Relaxed structures from a DFT study of an O vacancy near the interface of HfO2 on Ge(001)

They can include metastable forms and reference structures, such as a clean host or a free molecule. Learned potentials proposed many of the starting structures, and made any amorphous part.

A reaction's end (Ge88H6Hf37O85), relaxed in r2SCAN:
216
Lattice="11.3521 0 0 0 11.3521 0 -0.0988 -0.4446 27.7928" pbc="T T T"
Ge 0.316 2.431 0.469
Ge 8.132 5.501 0.538
Ge 5.847 7.939 0.493
Ge 11.124 8.727 0.47
Ge 2.631 0.052 0.596
Ge 5.11 3.229 0.638
Ge 3.282 4.977 0.65
Ge 8.815 11.219 0.709
Ge 9.826 6.997 1.679
Ge 7.078 9.763 1.717
Ge 4.202 1.371 1.912
Ge 1.446 4.071 1.94
Ge 4.185 6.888 1.927
Ge 6.916 4.081 2.047
Ge 1.303 9.899 1.983
Ge 10.084 1.378 2.075
Ge 11.299 5.602 3.159
Ge 8.494 8.405 3.243
Ge 5.674 11.23 3.186
Ge 2.786 8.421 3.264
Ge 2.788 2.673 3.436
Ge 8.498 2.746 3.352
Ge 5.634 5.608 3.451
Ge 0.02 11.268 3.525
Ge 7.08 1.269 4.692
Ge 9.923 4.232 4.705
Ge 1.366 6.986 4.659
Ge 4.249 9.855 4.672
Ge 4.211 4.149 4.793
Ge 7.091 7.056 4.758
Ge 9.871 9.807 4.759
Ge 1.432 1.33 4.901
Ge 5.687 2.726 6.128
Ge 2.794 5.615 6.129
Ge -0.014 8.403 6.125
Ge 5.666 8.479 6.142
Ge 8.489 -0.085 6.155
Ge -0.011 2.82 6.176
Ge 8.522 5.645 6.151
Ge 2.883 11.248 6.2
Ge 7.102 4.186 7.528
Ge 4.219 7.052 7.534
Ge 1.409 9.828 7.549
Ge 4.29 1.351 7.595
Ge 9.928 1.361 7.551
Ge 1.417 4.239 7.594
Ge 9.94 7.037 7.599
Ge 7.083 9.886 7.583
Ge 5.658 5.624 8.917
Ge 0.009 -0.074 8.954
Ge 5.694 -0.057 9.009
Ge 2.863 2.811 8.973
Ge 8.562 2.826 8.954
Ge 0.018 5.649 9.022
Ge 2.819 8.456 8.991
Ge 8.547 8.513 8.988
Ge 1.438 1.362 10.336
Ge 7.161 1.392 10.327
Ge 7.086 7.071 10.298
Ge 9.999 4.203 10.428
Ge 4.257 4.262 10.408
Ge 4.233 9.89 10.396
Ge 1.385 7.107 10.458
Ge 9.966 9.914 10.472
Ge 5.795 2.84 11.7
Ge 8.581 5.761 11.698
Ge 5.658 8.434 11.744
Ge 2.866 0.03 11.794
Ge 8.559 0.062 11.826
Ge 0.07 2.713 11.828
Ge 2.773 5.659 11.835
Ge 0.051 8.553 11.977
Ge 7.308 4.199 13.041
Ge 4.381 1.485 13.105
Ge 7.074 9.95 13.076
Ge 4.205 7.067 13.22
Ge 1.407 4.215 13.259
Ge 9.953 7.052 13.332
Ge 9.986 1.365 13.365
Ge 1.461 10.094 13.371
H 1.832 1.442 14.339
Ge 5.917 5.704 14.263
Ge 5.554 -0.128 14.471
Ge 2.795 2.629 14.512
Ge 9.088 3.346 14.509
Ge 10.85 5.105 14.481
Ge 8.241 8.407 14.534
Ge 3.181 8.859 14.591
O 6.805 7.271 14.688
Ge 0.001 0.036 14.966
O 4.352 10.117 15.256
H 6.33 0.502 15.641
H 0.63 1.171 15.815
H 11.278 5.349 15.916
O 5.914 5.223 15.972
O 3.237 2.669 16.216
O 8.57 3.08 16.178
O 2.602 8.443 16.17
O 10.649 10.395 16.22
O 3.064 5.58 16.342
O 8.004 8.841 16.253
O 8.499 5.975 16.655
Hf 6.604 7.145 16.833
O 0.066 7.878 17.077
O 5.012 8.161 17.178
Hf 7.444 4.2 17.421
Hf 1.934 6.891 17.39
O 2.024 10.759 17.366
O 4.339 0.53 17.545
O 8.096 0.533 17.537
O 5.702 3.035 17.478
Hf 3.958 4.357 17.592
Hf 3.948 9.792 17.654
O 0.338 5.612 17.796
Hf 2.453 1.346 17.92
Hf 0.305 9.724 17.918
Hf 6.237 1.154 18.092
Hf 9.89 6.678 18.12
Hf 8.168 9.863 18.123
O 2.214 3.37 18.255
O 5.83 5.65 18.335
O 6.194 10.323 18.338
O 7.643 7.742 18.51
Hf 9.706 1.541 18.634
O 0.477 1.218 18.652
O 2.171 8.469 18.724
O 9.941 10.85 18.756
O 7.955 2.718 18.921
O 10.416 3.49 18.883
O 8.305 5.256 18.93
O 2.873 5.724 18.891
O 9.973 8.541 18.98
Hf 0.823 4.348 19.308
O 4.039 9.977 19.658
O 2.846 1.121 19.895
Hf 6.791 6.479 19.905
O 5.833 0.996 20.008
O 4.278 3.717 19.951
O 10.359 5.999 20.02
O 0.669 10.19 19.968
O 7.956 10.157 20.202
Hf 9.085 4.072 20.429
O 5.975 8.192 20.52
O 10.002 1.571 20.661
Hf 2.479 9.13 20.72
Hf 9.884 9.79 20.691
Hf 5.899 10.267 20.694
Hf 0.88 0.889 20.784
O 1.155 2.893 20.807
Hf 3.412 5.404 20.861
Hf 4.445 2.061 21.04
O 1.31 5.438 21.003
O 7.895 5.526 21.301
O 3.329 7.362 21.297
O 5.373 5.785 21.451
O 9.374 8.213 21.819
O 10.47 4.31 21.905
Hf 10.874 6.55 21.943
O 0.719 8.289 21.939
O 8.061 3.107 21.992
O 1.915 10.832 22.029
O 4.134 9.56 22.066
O 10.713 10.959 22.176
O 5.319 0.343 22.351
Hf 5.114 7.782 22.395
O 3.135 1.761 22.534
O 8.049 0.353 22.573
Hf 0.977 3.881 22.597
O 3.016 4.401 22.591
Hf 9.421 1.701 22.716
O 5.316 3.157 22.657
Hf 6.775 4.545 22.71
O 6.688 9.266 22.723
O 0.262 1.923 23.163
Hf 3.544 -0.148 23.353
O 6.699 6.731 23.357
Hf 0.558 9.748 23.372
O 0.709 5.769 23.507
O 9.492 6.346 23.459
Hf 8.314 8.117 23.661
Hf 6.681 -0.217 23.915
Hf 3.746 3.219 24.062
O 2.399 9.654 24.197
O 4.523 7.455 24.31
O 10.281 8.936 24.348
O 9.436 3.335 24.426
O 1.676 3.607 24.633
O 9.531 0.874 24.686
O 7.227 4.636 24.653
O 4.864 10.42 24.72
O 2.9 1.331 24.931
O 7.965 9.834 24.911
O 6.886 1.509 25.023
O 4.674 4.717 24.997
O 0.342 -0.33 25.073
Hf 0.912 1.633 25.104
Hf 9.218 5.312 25.127
Hf 5.973 6.272 25.287
Hf 1.359 5.669 25.452
O 8.034 6.999 25.488
Hf 3.584 8.8 25.588
Hf 9.754 10.46 25.594
Hf 8.505 2.223 25.828
O 2.129 7.435 25.805
O 10.906 5.663 26.149
O 10.959 2.298 26.628
O 5.184 7.797 26.655
O 2.439 4.775 26.913
O 8.606 0.415 27.033
H 5.5 2.395 27.028
O 8.544 4.066 26.952
H 0.401 7.925 26.976
O 3.258 9.929 27.217
O 1.456 0.838 27.585
O 6.656 6.028 27.618
O 9.903 9.632 27.604

A reaction's end (Ge88H6Hf37O85), relaxed in r2SCAN:
216
Lattice="11.3521 0 0 0 11.3521 0 -0.0988 -0.4446 27.7928" pbc="T T T"
Ge 0.294 2.421 0.481
Ge 8.121 5.499 0.538
Ge 5.841 7.935 0.511
Ge 11.101 8.704 0.46
Ge 2.606 0.044 0.609
Ge 5.072 3.192 0.626
Ge 3.265 4.952 0.655
Ge 8.804 11.21 0.696
Ge 9.801 6.981 1.677
Ge 7.059 9.755 1.714
Ge 4.165 1.351 1.924
Ge 1.417 4.053 1.942
Ge 4.165 6.862 1.917
Ge 6.888 4.051 2.013
Ge 1.281 9.864 1.969
Ge 10.057 1.356 2.077
Ge 11.252 5.564 3.151
Ge 8.455 8.375 3.234
Ge 5.629 11.194 3.177
Ge 8.448 2.709 3.333
Ge 2.748 8.377 3.251
Ge 2.732 2.632 3.437
Ge 5.598 5.561 3.432
Ge 11.335 11.219 3.505
Ge 1.319 6.94 4.639
Ge 7.028 1.23 4.671
Ge 9.867 4.187 4.688
Ge 7.048 7.012 4.74
Ge 4.204 9.807 4.657
Ge 9.832 9.766 4.738
Ge 4.161 4.103 4.766
Ge 1.375 1.272 4.896
Ge 5.617 2.672 6.1
Ge 2.733 5.549 6.096
Ge 8.461 5.59 6.136
Ge 11.28 8.345 6.096
Ge 5.607 8.418 6.122
Ge 8.43 11.212 6.116
Ge 11.259 2.751 6.156
Ge 2.826 11.182 6.189
Ge 9.827 1.301 7.535
Ge 7.014 4.133 7.496
Ge 1.35 4.16 7.548
Ge 4.154 6.974 7.496
Ge 1.348 9.747 7.526
Ge 7.035 9.83 7.544
Ge 4.229 1.292 7.573
Ge 9.884 6.98 7.573
Ge 2.784 2.741 8.942
Ge 8.42 2.751 8.933
Ge 5.574 5.554 8.9
Ge 11.277 11.203 8.896
Ge 5.642 -0.125 8.968
Ge 11.302 5.559 8.969
Ge 2.742 8.334 8.957
Ge 8.474 8.444 8.955
Ge 1.341 1.279 10.27
Ge 9.873 4.143 10.34
Ge 7.003 7.008 10.27
Ge 4.194 9.771 10.295
Ge 7.024 1.34 10.362
Ge 4.162 4.195 10.393
Ge 1.335 6.947 10.435
Ge 9.9 9.841 10.422
Ge 2.796 -0.128 11.63
Ge 11.271 2.652 11.696
Ge 8.474 5.679 11.661
Ge 5.576 8.353 11.73
Ge 8.494 -0.003 11.778
Ge 5.577 2.745 11.761
Ge 2.697 5.518 11.899
Ge -0.029 8.398 11.868
Ge 7.168 4.135 13.009
Ge 6.989 9.917 13.017
Ge 4.058 1.35 13.109
Ge 1.253 4.002 13.233
Ge 1.461 9.866 13.166
Ge 9.931 1.305 13.296
Ge 4.148 6.988 13.261
Ge 9.874 6.977 13.278
Ge 5.913 5.71 14.314
Ge 5.469 -0.123 14.381
Ge 8.982 3.297 14.409
Ge 10.763 5.029 14.434
Ge 2.101 2.018 14.468
Ge 8.234 8.433 14.475
Ge 0.353 0.148 14.581
Ge 3.164 8.822 14.611
O 6.814 7.287 14.691
O 4.331 10.106 15.241
H 6.272 0.558 15.503
H 11.186 5.276 15.871
O 5.967 5.3 16.047
O 2.547 2.183 16.12
O 8.427 3.139 16.081
O 2.572 8.484 16.197
O 8.102 8.911 16.209
O 11.283 10.884 16.163
H 10.451 2.437 16.497
O 3.159 5.633 16.456
H 11.041 1.984 16.624
O 8.557 6.041 16.667
Hf 6.696 7.229 16.835
O 0.06 7.976 17.038
O 5.095 8.234 17.157
Hf 7.503 4.289 17.415
Hf 1.959 6.962 17.431
O 8.194 0.605 17.54
O 4.497 0.692 17.538
O 5.726 3.152 17.54
O 2.275 10.748 17.586
Hf 4.213 9.965 17.653
Hf 4.152 4.605 17.794
O 0.405 5.679 17.84
Hf 0.46 9.81 17.902
Hf 2.548 1.382 17.983
Hf 6.373 1.286 18.143
Hf 9.966 6.765 18.142
Hf 8.257 9.93 18.123
O 2.477 3.455 18.283
O 6.279 10.427 18.302
O 5.899 5.782 18.398
O 7.729 7.837 18.508
Hf 9.836 1.591 18.635
O 10.076 10.89 18.61
O 0.615 1.318 18.73
O 8.051 2.783 18.885
O 10.525 3.554 18.93
O 8.364 5.335 18.938
O 2.019 8.432 18.856
O 2.974 5.863 18.988
O 10.055 8.607 19.026
Hf 0.986 4.353 19.292
O 4.135 9.978 19.654
O 5.924 1.067 20.046
O 2.972 1.18 20.026
Hf 6.896 6.594 19.951
O 0.724 10.315 19.997
O 4.394 3.843 20.066
O 10.386 6.088 20.052
O 8.056 10.275 20.174
Hf 9.169 4.168 20.426
O 6.073 8.294 20.547
O 10.085 1.541 20.663
Hf 2.527 9.201 20.728
Hf 9.98 9.874 20.688
O 1.251 2.966 20.829
Hf 5.978 10.36 20.755
Hf 0.98 0.955 20.868
O 1.363 5.48 21.002
Hf 3.475 5.504 20.962
Hf 4.52 2.13 21.097
O 7.981 5.615 21.325
O 3.389 7.457 21.375
O 5.458 5.897 21.481
O 9.44 8.314 21.838
O 10.522 4.365 21.929
Hf 10.931 6.623 21.949
O 0.779 8.35 21.938
O 8.12 3.172 21.957
O 4.22 9.665 22.07
O 1.978 10.88 22.081
O 10.769 10.985 22.24
O 5.38 0.439 22.395
Hf 5.187 7.881 22.427
O 8.08 0.433 22.581
O 3.204 1.844 22.602
Hf 1.026 3.949 22.611
Hf 9.472 1.754 22.712
O 5.369 3.249 22.734
O 3.065 4.502 22.674
Hf 6.844 4.613 22.707
O 6.755 9.366 22.726
O 0.328 1.959 23.134
Hf 3.603 -0.083 23.394
O 6.77 6.825 23.381
Hf 0.615 9.776 23.402
O 0.762 5.84 23.515
O 9.546 6.412 23.467
Hf 8.381 8.182 23.675
Hf 6.74 -0.142 23.955
Hf 3.789 3.291 24.124
O 2.467 9.693 24.214
O 4.576 7.506 24.321
O 9.478 3.38 24.419
O 10.348 8.961 24.391
O 1.686 3.651 24.646
O 7.268 4.705 24.643
O 9.603 0.916 24.679
O 4.928 10.48 24.747
O 8.028 9.889 24.916
O 2.92 1.384 24.981
O 0.403 -0.295 25.093
O 6.952 1.567 25.065
Hf 0.934 1.677 25.102
O 4.707 4.78 25.088
Hf 9.257 5.37 25.13
Hf 6.022 6.327 25.306
Hf 1.393 5.709 25.464
O 8.094 7.047 25.518
Hf 3.624 8.832 25.611
Hf 9.817 10.502 25.609
Hf 8.593 2.262 25.845
O 2.18 7.465 25.834
O 10.94 5.696 26.156
O 10.955 2.311 26.635
O 5.222 7.84 26.671
O 8.573 4.098 26.944
O 2.422 4.765 26.923
O 8.652 0.43 27.031
H 5.439 2.341 27.014
H 0.367 7.911 26.962
O 3.278 9.954 27.23
O 1.427 0.825 27.602
O 6.657 6.038 27.613
O 9.901 9.627 27.604

A reaction's end (Ge88H6Hf37O85), relaxed in r2SCAN:
216
Lattice="11.3521 0 0 0 11.3521 0 -0.0988 -0.4446 27.7928" pbc="T T T"
Ge 0.308 2.395 0.498
Ge 8.132 5.481 0.544
Ge 5.851 7.91 0.521
Ge 11.107 8.693 0.478
Ge 2.611 0.017 0.647
Ge 5.085 3.177 0.622
Ge 3.263 4.934 0.603
Ge 8.811 11.198 0.704
Ge 9.811 6.969 1.694
Ge 7.069 9.741 1.724
Ge 4.184 1.341 1.933
Ge 1.437 4.049 1.934
Ge 4.16 6.835 1.911
Ge 6.898 4.033 2.024
Ge 1.283 9.843 2.003
Ge 10.063 1.341 2.094
Ge 11.274 5.555 3.164
Ge 8.469 8.368 3.25
Ge 5.649 11.186 3.194
Ge 2.761 8.355 3.272
Ge 2.76 2.64 3.44
Ge 8.461 2.696 3.359
Ge 5.601 5.544 3.44
Ge -0.01 11.21 3.534
Ge 7.046 1.214 4.704
Ge 9.893 4.178 4.706
Ge 1.338 6.923 4.672
Ge 7.059 6.999 4.744
Ge 4.224 9.796 4.673
Ge 4.181 4.093 4.806
Ge 9.842 9.752 4.775
Ge 1.403 1.279 4.896
Ge 5.648 2.663 6.142
Ge 2.75 5.54 6.147
Ge 8.486 5.59 6.147
Ge 11.301 8.333 6.134
Ge 5.631 8.404 6.138
Ge 11.3 2.749 6.176
Ge 2.851 11.193 6.195
Ge 8.444 11.197 6.163
Ge 9.871 1.3 7.548
Ge 7.06 4.135 7.525
Ge 4.185 6.975 7.531
Ge 1.377 9.765 7.534
Ge 4.256 1.278 7.612
Ge 1.368 4.149 7.611
Ge 9.903 6.962 7.614
Ge 7.047 9.797 7.589
Ge 5.615 5.552 8.93
Ge 11.304 11.2 8.925
Ge 2.83 2.738 8.998
Ge 8.5 2.765 8.952
Ge 11.306 5.543 9.041
Ge 2.777 8.374 8.967
Ge 8.499 8.421 9.012
Ge 5.652 11.195 9.015
Ge 1.371 1.269 10.308
Ge 7.102 1.323 10.316
Ge 7.037 6.975 10.338
Ge 4.229 4.195 10.441
Ge 1.361 7.001 10.421
Ge 4.205 9.759 10.39
Ge 9.895 4.129 10.467
Ge 9.933 9.839 10.463
Ge 2.761 -0.144 11.721
Ge 5.724 2.716 11.735
Ge 8.541 0.025 11.795
Ge 0.002 2.625 11.798
Ge 8.451 5.639 11.8
Ge 5.628 8.339 11.799
Ge 2.777 5.646 11.863
Ge -0.008 8.394 11.915
Ge 4.185 1.327 13.029
Ge 7.043 9.939 13.026
Ge 7.184 4.071 13.182
Ge 1.332 4.156 13.172
Ge 9.875 6.992 13.331
Ge 1.447 9.849 13.287
Ge 9.972 1.283 13.376
Ge 4.264 6.968 13.363
Ge 5.504 -0.143 14.399
Ge 2.977 2.874 14.427
Ge 5.437 5.128 14.46
Ge 10.832 5.066 14.474
Ge 8.195 8.418 14.485
Ge 9.102 3.274 14.561
O 6.788 7.345 14.685
Ge 3.177 8.764 14.683
Ge 0.148 -0.063 14.781
O 4.334 3.814 15.123
O 4.343 10.096 15.249
H 1.109 1.035 15.262
H 6.276 0.56 15.528
H 2.417 2.178 15.665
H 11.29 5.308 15.902
O 5.997 5.329 16.141
O 8.13 8.928 16.227
O 10.892 10.513 16.218
O 8.751 3.086 16.302
O 3.107 5.813 16.336
O 2.595 8.543 16.312
O 8.557 6.014 16.679
Hf 6.716 7.241 16.735
O 0.012 7.878 17.087
O 5.083 8.18 17.191
O 4.378 0.696 17.446
Hf 7.549 4.258 17.429
O 8.129 0.631 17.523
O 5.794 3.11 17.462
Hf 4.198 4.621 17.487
Hf 1.879 6.924 17.478
Hf 4.143 9.889 17.575
O 2.117 10.741 17.557
O 2.591 3.298 17.817
O 0.345 5.602 17.951
Hf 0.324 9.735 17.954
Hf 6.287 1.249 18.102
Hf 2.507 1.263 18.136
Hf 8.214 9.954 18.077
Hf 9.892 6.778 18.198
O 6.204 10.418 18.155
O 0.515 1.662 18.378
O 5.792 5.713 18.448
O 7.724 7.82 18.493
Hf 9.762 1.654 18.588
O 10.011 10.966 18.66
O 2.918 5.663 18.841
O 8.299 5.332 18.947
O 1.912 8.395 18.908
O 8.006 2.78 18.97
O 10.434 3.606 19.019
O 10.022 8.69 19.04
Hf 1.045 4.051 19.069
O 4.074 9.943 19.599
Hf 6.816 6.575 19.899
O 5.802 1 20.002
O 4.245 3.707 20.033
O 0.664 10.427 20.025
O 2.848 1.053 20.051
O 10.196 6.215 20.128
O 7.925 10.282 20.136
Hf 9.106 4.215 20.467
O 6.002 8.265 20.538
O 10.096 1.397 20.667
Hf 2.476 9.18 20.733
Hf 9.857 10.031 20.707
Hf 5.881 10.314 20.739
O 1.204 2.873 20.767
O 1.299 5.335 20.822
Hf 3.4 5.44 20.834
Hf 0.894 0.894 21.101
Hf 4.472 2.082 21.113
O 7.856 5.6 21.329
O 3.338 7.407 21.283
O 5.363 5.836 21.475
Hf 10.893 6.661 21.935
O 0.808 8.32 21.945
O 9.439 8.417 21.871
O 8.077 3.155 21.985
O 10.466 4.381 21.953
O 4.16 9.618 22.061
O 1.945 10.818 22.165
O 10.77 10.944 22.327
O 5.34 0.39 22.397
Hf 5.112 7.811 22.401
Hf 0.986 3.958 22.509
O 8.098 0.36 22.564
O 3.115 1.781 22.571
O 3.027 4.464 22.589
Hf 9.42 1.75 22.721
O 5.313 3.17 22.713
Hf 6.75 4.592 22.705
O 6.696 9.324 22.727
O 0.296 1.928 23.052
Hf 3.57 -0.123 23.439
O 0.79 5.854 23.444
O 9.511 6.423 23.436
O 6.718 6.794 23.365
Hf 0.598 9.686 23.45
Hf 8.336 8.18 23.652
Hf 6.713 -0.18 23.934
Hf 3.709 3.282 24.077
O 4.546 7.497 24.322
O 2.454 9.655 24.265
O 9.485 3.364 24.423
O 10.332 8.908 24.447
O 1.616 3.631 24.566
O 7.249 4.678 24.631
O 9.647 0.925 24.683
O 4.915 10.467 24.771
O 8.022 9.887 24.896
O 2.853 1.371 24.962
O 6.991 1.536 25.02
O 4.683 4.764 24.986
O 0.396 -0.324 25.105
Hf 0.857 1.662 25.066
Hf 9.227 5.362 25.096
Hf 6.003 6.311 25.29
Hf 1.376 5.682 25.41
O 8.053 7.032 25.493
Hf 3.611 8.792 25.65
Hf 9.807 10.483 25.615
O 2.169 7.422 25.847
Hf 8.598 2.249 25.852
O 10.927 5.678 26.097
O 10.963 2.289 26.648
O 5.218 7.801 26.678
O 2.435 4.699 26.848
O 8.571 4.092 26.933
O 8.651 0.414 27.029
H 5.465 2.325 27.013
H 0.371 7.881 26.983
O 3.276 9.917 27.268
O 1.422 0.781 27.636
O 6.666 6.015 27.619
O 9.906 9.613 27.607

A reaction's end (Ge88H6Hf37O85), relaxed in r2SCAN:
216
Lattice="11.3521 0 0 0 11.3521 0 -0.0988 -0.4446 27.7928" pbc="T T T"
Ge 0.292 2.419 0.481
Ge 8.119 5.497 0.538
Ge 5.84 7.933 0.511
Ge 11.099 8.702 0.46
Ge 2.604 0.042 0.609
Ge 5.07 3.19 0.625
Ge 3.264 4.951 0.655
Ge 8.803 11.208 0.696
Ge 9.799 6.979 1.677
Ge 7.058 9.753 1.714
Ge 4.163 1.349 1.924
Ge 1.416 4.051 1.942
Ge 4.163 6.861 1.917
Ge 6.886 4.049 2.013
Ge 1.279 9.862 1.968
Ge 10.056 1.354 2.077
Ge 11.25 5.562 3.151
Ge 8.454 8.373 3.234
Ge 5.628 11.192 3.177
Ge 8.446 2.707 3.333
Ge 2.746 8.375 3.251
Ge 2.73 2.63 3.437
Ge 5.596 5.559 3.432
Ge 11.333 11.217 3.505
Ge 1.317 6.938 4.639
Ge 7.026 1.228 4.671
Ge 9.865 4.185 4.688
Ge 7.046 7.01 4.74
Ge 4.202 9.805 4.656
Ge 9.83 9.764 4.738
Ge 4.16 4.101 4.766
Ge 1.373 1.27 4.896
Ge 5.615 2.67 6.1
Ge 2.731 5.547 6.096
Ge 8.459 5.588 6.136
Ge 11.278 8.343 6.096
Ge 5.606 8.416 6.122
Ge 8.428 11.21 6.116
Ge 11.257 2.749 6.156
Ge 2.824 11.18 6.188
Ge 9.824 1.299 7.534
Ge 7.012 4.131 7.496
Ge 1.348 4.157 7.548
Ge 4.152 6.972 7.496
Ge 1.346 9.745 7.526
Ge 7.033 9.828 7.544
Ge 4.227 1.29 7.572
Ge 9.882 6.979 7.572
Ge 2.782 2.739 8.942
Ge 8.417 2.749 8.933
Ge 5.572 5.552 8.9
Ge 11.275 11.201 8.895
Ge 5.64 -0.127 8.968
Ge 11.3 5.556 8.968
Ge 2.74 8.332 8.957
Ge 8.472 8.442 8.955
Ge 1.339 1.276 10.27
Ge 9.871 4.141 10.34
Ge 7.001 7.006 10.27
Ge 4.192 9.769 10.294
Ge 7.021 1.338 10.362
Ge 4.16 4.192 10.393
Ge 1.333 6.944 10.434
Ge 9.898 9.839 10.422
Ge 2.794 -0.131 11.63
Ge 11.268 2.65 11.696
Ge 8.472 5.677 11.66
Ge 5.573 8.351 11.73
Ge 8.492 -0.005 11.778
Ge 5.575 2.743 11.761
Ge 2.695 5.516 11.898
Ge -0.03 8.396 11.867
Ge 7.166 4.134 13.009
Ge 6.987 9.915 13.017
Ge 4.055 1.348 13.11
Ge 1.25 4 13.232
Ge 1.458 9.864 13.166
Ge 9.927 1.304 13.296
Ge 4.145 6.987 13.261
Ge 9.872 6.976 13.277
Ge 5.91 5.708 14.314
Ge 5.467 -0.125 14.381
Ge 8.98 3.297 14.41
Ge 10.761 5.029 14.433
Ge 2.096 2.015 14.466
Ge 8.232 8.432 14.475
Ge 0.349 0.145 14.58
Ge 3.161 8.821 14.611
O 6.812 7.285 14.691
O 4.329 10.104 15.241
H 6.271 0.557 15.502
H 11.187 5.277 15.869
O 5.965 5.298 16.047
O 2.536 2.178 16.12
O 8.428 3.137 16.081
O 2.571 8.482 16.198
O 8.1 8.909 16.209
O 11.282 10.878 16.162
H 10.45 2.434 16.496
O 3.158 5.63 16.456
H 11.05 1.997 16.634
O 8.556 6.039 16.667
Hf 6.695 7.227 16.835
O 0.059 7.972 17.038
O 5.094 8.232 17.157
Hf 7.502 4.287 17.415
Hf 1.957 6.959 17.432
O 8.192 0.603 17.54
O 4.495 0.69 17.536
O 5.724 3.15 17.539
O 2.273 10.745 17.588
Hf 4.212 9.963 17.652
Hf 4.152 4.604 17.794
O 0.403 5.676 17.841
Hf 0.458 9.806 17.902
Hf 2.546 1.379 17.983
Hf 6.371 1.284 18.142
Hf 9.964 6.764 18.142
Hf 8.256 9.929 18.123
O 2.477 3.453 18.282
O 6.277 10.425 18.303
O 5.898 5.78 18.399
O 7.729 7.835 18.508
Hf 9.834 1.589 18.635
O 10.074 10.889 18.609
O 0.613 1.317 18.73
O 8.05 2.781 18.885
O 10.523 3.552 18.931
O 8.362 5.332 18.938
O 2.015 8.428 18.857
O 2.973 5.861 18.988
O 10.054 8.607 19.026
Hf 0.985 4.349 19.291
O 4.133 9.975 19.653
O 5.922 1.065 20.045
O 2.971 1.177 20.027
Hf 6.895 6.592 19.951
O 0.722 10.314 19.997
O 4.392 3.842 20.066
O 10.383 6.087 20.052
O 8.054 10.274 20.174
Hf 9.168 4.167 20.426
O 6.072 8.292 20.547
O 10.083 1.538 20.663
Hf 2.525 9.2 20.728
Hf 9.978 9.873 20.688
O 1.25 2.964 20.83
Hf 5.976 10.357 20.753
Hf 0.978 0.952 20.868
O 1.362 5.477 21.001
Hf 3.473 5.502 20.962
Hf 4.519 2.128 21.096
O 7.979 5.614 21.325
O 3.387 7.455 21.375
O 5.457 5.895 21.481
O 9.439 8.313 21.838
O 10.52 4.363 21.93
Hf 10.929 6.621 21.948
O 0.778 8.347 21.939
O 8.118 3.171 21.957
O 4.218 9.663 22.07
O 1.976 10.878 22.081
O 10.768 10.983 22.24
O 5.379 0.437 22.395
Hf 5.186 7.879 22.427
O 8.08 0.432 22.581
O 3.203 1.842 22.602
Hf 1.024 3.947 22.611
Hf 9.47 1.753 22.712
O 5.367 3.247 22.734
O 3.063 4.5 22.674
Hf 6.842 4.611 22.707
O 6.754 9.364 22.725
O 0.327 1.957 23.134
Hf 3.601 -0.085 23.394
O 6.768 6.824 23.381
Hf 0.614 9.774 23.402
O 0.761 5.838 23.514
O 9.545 6.41 23.467
Hf 8.38 8.181 23.675
Hf 6.738 -0.144 23.954
Hf 3.787 3.29 24.124
O 2.466 9.691 24.213
O 4.574 7.505 24.32
O 9.477 3.379 24.419
O 10.346 8.959 24.391
O 1.684 3.649 24.646
O 7.266 4.703 24.643
O 9.603 0.915 24.679
O 4.927 10.479 24.747
O 8.027 9.888 24.916
O 2.918 1.382 24.982
O 0.402 -0.297 25.093
O 6.951 1.565 25.065
Hf 0.932 1.675 25.103
O 4.705 4.778 25.087
Hf 9.255 5.368 25.129
Hf 6.021 6.326 25.305
Hf 1.391 5.707 25.463
O 8.092 7.046 25.518
Hf 3.622 8.83 25.611
Hf 9.815 10.5 25.609
Hf 8.592 2.26 25.845
O 2.179 7.463 25.834
O 10.938 5.694 26.156
O 10.953 2.31 26.635
O 5.22 7.838 26.671
O 8.571 4.097 26.944
O 2.421 4.763 26.922
O 8.65 0.428 27.03
H 5.437 2.339 27.014
H 0.365 7.909 26.962
O 3.276 9.952 27.23
O 1.425 0.823 27.602
O 6.656 6.036 27.613
O 9.899 9.625 27.604
